Simulation summary

compound	system	method	remark	smallest bonded Zn–O distance [angstrom]	longest Zn–O bond length [angstrom]	zinc–silicon bond distance to the adsorbate [angstrom]
pristine (10-10)-oriented slab of wurtzite-phase ZnO	surface Zn atom (bonded to 3 O, and to Si of the adsorbate; 0.3 Å above the adsorbate-free surface's top heavy atom) beside the adsorbed product of the step SiCl3* → SiCl2* + Cl* (earlier: Si2Cl6 dissociates at its bond to SiCl3; SiCl3 = trichlorosilyl), coverage 0.75 per nm²	r2SCAN+rVV10	the product may have lower forms	1.98	2.19	2.34